First-principles data

r2SCAN meta-GGA run on Sr₄Ag₂In (No. 166) finished: resistivity–mean free path product along the worst axis = 31.8 ×10⁻¹⁶ Ω m²
r2SCAN+U+rVV10 run on RbSrVBr₆ (No. 163) finished: n(Rb 4p) per atom summed over filled states = 6.0, occupied Rb 4p band center relative to the valence band maximum = -9.30 eV, n(V 3d) per atom summed over filled states = 3.4, occupied V 3d band center relative to the valence band maximum = -1.56 eV, n(Br 4p) per atom summed over filled states = 5.6, occupied Br 4p band center relative to the valence band maximum = -1.56 eV